Within r2SCAN+U+rVV10, Rb2WI2Br4 [I4/mmm] is found to have a mean electron mass of 1.70 m_e.
Within r²SCAN, LaPtZn2 [Cmcm] is found to have a reflectance (450 nm) of 54 %, a reflectance (550 nm) of 55 %, a reflectance (633 nm) of 53 % and a reflectance (650 nm) of 52 %.
Mg2AgAu [Fm-3m] was studied in r²SCAN, where its mean Bader basin volume (Mg) equals 5.9 Å³, its mean Bader basin volume (Ag) equals 25.9 Å³ and its mean Bader basin volume (Au) equals 32.9 Å³.
LiBeSb [P63mc] was studied in r2SCAN shifted to the HSE06 gap, where its refractive index at 589 nm (across c) equals 3.84 and its refractive index at 589 nm (along c) equals 4.07.
CuAgSb [F-43m] was studied in r²SCAN, where its reflectance (450 nm) equals 53 %, its reflectance (550 nm) equals 25 %, its reflectance (633 nm) equals 41 % and its reflectance (650 nm) equals 58 %.
Within r2SCAN+rVV10, SrAu2Te2 [P-3m1] is found to have a states at the Fermi level of 0.034 per eV per atom.
Within r²SCAN, TiMnAl2 [Cmcm] is found to have a resistivity times mean free path along worst axis of 51.9 ×10⁻¹⁶ Ω m² and a spin polarisation of current of 23 %.
Ca3TeO6 [R-3] was studied in r²SCAN, where its distance to the next valence band equals 0.12 eV.
Mg2PdGa [P21/m] was studied in r²SCAN, where its interband ε2 (0.5 eV) equals 86, its interband ε2 (0.75 eV) equals 70, its interband ε2 (1 eV) equals 50, its interband ε2 (1.25 eV) equals 33, its interband ε2 (1.5 eV) equals 23 and its interband ε2 (2 eV) equals 13.
Within HSE06, gamma-copper(II) molybdate is found to have a theoretical least direct gap of 3.43 eV.
Within r²SCAN, CuPd3Te6 [R3] is found to have a volume of 25 Å³/atom.
Within r²SCAN, GdBiO4 [C2/c] is found to have a field gradient Vzz (Gd) of -9.19 ×10²¹ V/m², a field gradient's asymmetry (Gd) of 0.18, a quadrupole coupling size (Gd) of 282 MHz, a highest NQR line (Gd) of 142 MHz, a field gradient Vzz (Bi) of -18.9 ×10²¹ V/m² and a field gradient's asymmetry (Bi) of 0.13.
Within r²SCAN, Rb2NaRuF6 [Fm-3m] is found to have an energy of formation of -2.7 eV/atom.
Within r²SCAN, Mg2Ag8Sb [C2/m] is found to have a states at Fermi level with spin-orbit coupling of 0.29 per eV per atom.
Within r²SCAN, SrPt4Ga6 [P-6m2] is found to have a volume of 17 Å³/atom.
CrMn2As4 [C2/m] was studied in r²SCAN, where its electrons per atom (filled shells, As 4p) equals 3.7 and its band centre from the Fermi level (filled shells, As 4p) equals -3.00 eV.
Within r²SCAN, NiAuS2 [R-3m] is found to have a quadrupole coupling size (S) of 2.66 MHz and a highest NQR line (S) of 1.33 MHz.
TbOsGa3 [Pm-3m] was studied in r²SCAN, where its bulk modulus equals 133 GPa.
Within r2SCAN+rVV10, C17H15BrN2O2 [P-1] is found to have an electrons per atom (filled shells, N 2p) of 3.4, a band centre from the valence band top (filled shells, N 2p) of -4.29 eV, an electrons per atom (filled shells, Br 4p) of 5.0 and a band centre from the valence band top (filled shells, Br 4p) of -2.57 eV.
Ni5Se8 [F-43m] was studied in r²SCAN, where its bulk modulus equals 72 GPa.
Within r²SCAN, CaLa2CoSn [P4/mmm] is found to have a field gradient Vzz (Ca) of -3.66 ×10²¹ V/m², a field gradient's asymmetry (Ca) of 0.00, a quadrupole coupling size (Ca) of 3.61 MHz, a highest NQR line (Ca) of 0.773 MHz, a field gradient Vzz (La) of 21.1 ×10²¹ V/m² and a field gradient's asymmetry (La) of 0.42.
SrSc4O6 [Cmcm] was studied in r²SCAN, where its interband ε2 (3 eV) equals 0.60 and its interband ε2 (5 eV) equals 0.82.
Within r2SCAN+rVV10 shifted to the HSE06 gap, Ag3Co(NH3)2(CN)6 [C2/c] is found to have an onset of direct absorption at 1 per μm of 4.85 eV, a theoretical onset above band gap of 0.15 eV, an onset of direct absorption at 10 per μm of 5.03 eV, a direct absorption at 589 nm of 0.00 per μm and an efficiency of an ideal solar cell 0.5 μm thick by direct absorption of 0.0 %.
Within r²SCAN, LiIrPt2 [Cmmm] is found to have a plasma frequency of 7.38 eV, a rms Fermi velocity of 7.63 ×10⁵ m/s, a resistivity times mean free path of 7.27 ×10⁻¹⁶ Ω m², a lowest plasma frequency of 6.52 eV, a highest plasma frequency of 8.57 eV and a resistivity times mean free path along best axis of 5.68 ×10⁻¹⁶ Ω m².
SrZr6O2F22 [P63mc] was studied in r²SCAN, where its energy of formation equals -4.1 eV/atom.
Fe2TaSn [Fm-3m] was studied in r²SCAN, where its sizes of spin moments (with spin-orbit coupling, Fe) equals 1.92 μB.
Within r²SCAN, Mg2ScNpN4 [P2/m] is found to have a sizes of spin moments (with spin-orbit coupling, Np) of 1.70 μB and a net spin moment (with spin-orbit coupling) of 1.91 μB per formula unit.
Within r²SCAN, GdMg2Ag [Fm-3m] is found to have a wavelength (dip in reflectance) of 510 nm and a reflectance (dip in reflectance) of 47 %.
SrCrF5 [P21/c] was studied in r2SCAN+U, where its nearest neighbours (Cr–F) equals 1.86 Å and its nearest neighbours (Sr–F) equals 2.37 Å.
Within r²SCAN, ordered Zr0.5Ti0.5Si [P21/m] is found to have an absorption of a small sphere in water (400 to 700 nm) of 14 μm²/μm³ and an absorption of a small sphere in water (700 to 1350 nm) of 5.2 μm²/μm³.
Within r2SCAN+U, Co2MnV3(PO4)6 [P1] is found to have a field gradient Vzz (Mn) of -8.20 ×10²¹ V/m², a field gradient's asymmetry (Mn) of 0.42, a quadrupole coupling size (Mn) of 65.5 MHz and a highest NQR line (Mn) of 19.0 MHz.
MoHS [P21/m] was studied in r2SCAN+rVV10, where its mean Bader charge (Mo) equals 1.13 e, its mean Bader charge (H) equals -0.47 e and its mean Bader charge (S) equals -0.67 e.